At the r²SCAN on r²SCAN+rVV10 geometries level, one N2 molecule in amorphous SiO2 of low density (at one cell's bottleneck, in a ring of 9 Si and 9 O atoms, centred 2.59 Å from the nearest atom of the undisturbed glass, closest contact N to O 2.79 Å) (remark: not checked against measurements; the glass is a bond-switching model; one of the path's saddles is unconfirmed, so the barrier may be too low) shows a permeation energy barrier ΔE_perm (top of the easiest pathway through the glass, with the free gas as zero) of 0.16 eV and an overall diffusion barrier along the optimal minimum-energy path (MEP) through the glass, referenced to the lowest-energy site of 0.24 eV. According to PBE0-D3(BJ) on r²SCAN+rVV10 geometries, one Xe atom in amorphous Si4O5N2 (at one cell's bottleneck, in a ring of 7 Si, 2 N and 5 O atoms, centred 1.6 Å from the nearest atom of the undisturbed glass, closest contact Xe to O 2.56 Å) (remark: not checked against measurements; a learned potential made the glass) has a permeation energy barrier ΔE_perm (top of the easiest pathway through the glass, with the free gas as zero) of 5.20 eV and an overall diffusion barrier along the optimal minimum-energy path (MEP) through the glass, referenced to the lowest-energy site of 4.73 eV. According to r²SCAN+rVV10, one N2 molecule in methyl-terminated OSG (SiCOH) with Me/Si ≈ 0.33 (Si30C10O55H30 cell) (at the bottleneck in one periodic cell, closest contact 2.47 Å between N of the gas and H of the glass, opening centred 1.34 Å from the nearest atom of the undisturbed structure) (remark: not checked against measurements; the glass is a bond-switching model) has a permeation energy barrier ΔE_perm (top of the easiest pathway through the glass, with the free gas as zero) of 0.50 eV and a zero-point energy (ZPE) correction to the energy barrier for permeation of 0.04 eV. According to r²SCAN+rVV10, one N2 molecule in a-SiCN:H with 39 at.% H (modeled as Si36N22C28H54) (at the diffusion bottleneck of one model cell, within a ring of 13 silicon, 10 carbon and 3 nitrogen atoms, centred 1.78 Å from the nearest atom of the undistorted glass, with a closest contact of 2.28 Å between N and H) (remark: not checked against measurements; the glass is a bond-switching model) has a permeation energy barrier ΔE_perm (top of the easiest pathway through the glass, with the free gas as zero) of 0.48 eV, an overall diffusion barrier along the optimal minimum-energy path (MEP) through the glass, referenced to the lowest-energy site of 0.74 eV and a zero-point energy (ZPE) correction to the energy barrier for permeation of 0.04 eV.